DFT results

At the HSE06 on r2SCAN+rVV10 geometries level, Ba-doped tetragonal (P42/nmc) Hf₀.₅Zr₀.₅O₂ with Ba on 3.12% of cation sites and compensating vacancies on 1.56% of O sites (σ = 0, single SQS configuration, Zr₁₆Hf₁₅BaO₆₃) (remark: not checked against measurements; the tetragonal cell is distorted, and is tetragonal only on average) shows a calculated band gap Eg (counting any defect levels) of 5.59 eV.
At the HSE06 on r2SCAN+rVV10 geometries level, a 5-layer stack of MoS2 in AbA CaC BcB CbC BaB stacking (anion positions in capital letters, lowest atomic plane first) (remark: not checked against measurements) shows a calculated band gap Eg of 1.51 eV.
According to HSE06 on r2SCAN+rVV10 geometries, polar orthorhombic (Pca21) ZrO2 with Ba on 3.12% of the cation sites and compensating vacancies on 1.56% of the O sites ((001) film at +3% biaxial strain, one quasi-random Zr31BaO63 cell, uniform polarization reversal with the polar and spacer layers swapping roles) has a calculated band gap Eg (at the transition state) of 5.10 eV.
According to HSE06 on r2SCAN+rVV10 geometries, tetragonal (P42/nmc) ZrO2 with Ti on 6.25% of the cation sites (clamped to the polar phase's (111) plane at +3% biaxial strain, in its own lowest orientation, one quasi-random Zr30Ti2O64 cell) (remark: not checked against measurements; the tetragonal cell is distorted, and is tetragonal only on average) has a calculated band gap Eg (counting any defect levels) of 5.13 eV.